Computed values

Formula, Symmetry, Functional, Result
Ac2CoSi3, No. 69, r²SCAN, "sizes of spin moments (with spin-orbit coupling, Co) 1.26 μB"
LiCa2Ge3, Pnnm, r²SCAN, permittivity at 633 nm (ε1) 13; permittivity at 633 nm (ε2) 14
Rb2AgPbF6, No. 225, r²SCAN, "electrons per atom (filled shells, Rb 4p) 6.0; band centre from the Fermi level (filled shells, Rb 4p) -10.37 eV; electrons per atom (filled shells, Ag 4d) 9.6; band centre from the Fermi level (filled shells, Ag 4d) -2.17 eV; electrons per atom (filled shells, Pb 6s) 1.6; band centre from the Fermi level (filled shells, Pb 6s) -5.96 eV"
LaAuGa2, No. 63, r²SCAN, "electrons per atom (filled shells, Ga 4s) 1.1; band centre from the Fermi level (filled shells, Ga 4s) -6.51 eV; electrons per atom (filled shells, Ga 4p) 2.2; band centre from the Fermi level (filled shells, Ga 4p) -2.70 eV"
Ba2CaCuMn2F14, No. 15, r2SCAN+U, electron effective mass 40.00 m_e
CsAu2PS4, No. 23, r2SCAN+rVV10, electron effective mass 0.65 m_e
MgZr6Sn, No. 187, r²SCAN, nearest neighbours (Zr–Zr) 3.10 Å; nearest neighbours (Zr–Sn) 3.14 Å; nearest neighbours (Mg–Zr) 3.16 Å
BaNi2InSn, No. 129, r²SCAN, interband ε2 (3 eV) 7.8; interband ε2 (5 eV) 6.1